HSE06 predicts that a regular As-As bond with added NH near the interface of Al2O3 on As-terminated GaAs(001) (1.0 Å into the GaAs from interface 1, the upper As-terminated (001) face of GaAs against Al2O3) (remark: one site in one model; a lower structure may be missing; the passivant doesn't stay bonded at the defect; includes a wider rearrangement of the stack; not checked against measurements) has a passivation reaction energy (negative if exothermic) exchanging atoms with N2 molecules and H2 molecules (Fermi level at mid-gap of GaAs) of -1.01 eV and a passivation reaction energy (negative if exothermic) from NH3, releasing H2 (Fermi level at mid-gap of GaAs) of 0.11 eV.
r²SCAN predicts that near-interface Ga dangling bond (N3 backbonds) + NH2, SiO2 on polar Al0.25Ga0.75N (0.6 Å into the Al0.25Ga0.75N from interface 1, the metal face, (0001), of Al0.25Ga0.75N against SiO2) (remark: one site in one model; the site was built around H, so may be tight; a lower structure may be missing; the passivant also bonds to other atoms; its depth differs with its charge; not checked against measurements) has a passivation reaction energy (negative if exothermic) exchanging atoms with N2 molecules and H2 molecules (Fermi level at mid-gap of Al0.25Ga0.75N) of -1.43 eV and a passivation reaction energy (negative if exothermic) from NH3, releasing 1/2 H2 (Fermi level at mid-gap of Al0.25Ga0.75N) of -0.44 eV.